{"compound": "CsCl-type ruthenium monosilicide", "method": "PW91", "remark": "doubtful", "mean density of states in a window of roughly ±0.2 eV centred on E_F [states/eV per atom]": 0.117}
{"compound": "rock salt zirconium(III) nitride", "space_group": "Fm-3m, #225", "system": "under biaxial strain of +2.4% in the (001) plane", "method": "rSCAN", "mean density of states in a window of roughly ±0.2 eV centred on E_F [states/eV per atom]": 0.334, "average electron speed at the Fermi level [10⁵ m/s]": 10.05, "strain energy E_s [meV/atom]": 24.03, "average in-plane normal stress (+ tensile, − compressive) [GPa]": 12.85}